Simulation summary

1. rock-salt ScSe (Fm-3m), La substituting for Sc, 1 in 16: DFT (r2SCAN) DOS within ~0.4 eV of E_F 0.641 states/eV per atom